Calculated properties

## zincblende GeSi, point defect Zn_i, ordered structure, neutral charge state
PBEsol results
remark: from a small supercell, whose images affect the defect strongly
distance from Zn to Si (the 4 nearest Si): 2.48 Å
stretching force constant between Zn and Si (the 4 nearest Si): 3.6 eV/Å²
distance from Zn to Ge (the 6 nearest Ge): 2.83 Å
stretching force constant between Zn and Ge (the 6 nearest Ge): 1.5 eV/Å²

## diamond cubic Si (Fd-3m), interstitial Zn, neutral
r²SCAN results
distance from Zn to Si (the 4 nearest Si): 2.45 Å
stretching force constant between Zn and Si (the 4 nearest Si): 4.2 eV/Å²
distance from Zn to Si (the 5th to 10th nearest Si): 2.75 Å
stretching force constant between Zn and Si (the 5th to 10th nearest Si): 1.5 eV/Å²

## 3C-silicon carbide (F-43m), point defect Zn_C, q = +1, 3 unpaired spins
HSE06 results
remark: its small supercell probably lowers the symmetry; from a small supercell, whose images affect the defect strongly
distance from Zn to Si (the 4 nearest Si): 2.20 Å
stretching force constant between Zn and Si (the 4 nearest Si): 11.3 eV/Å²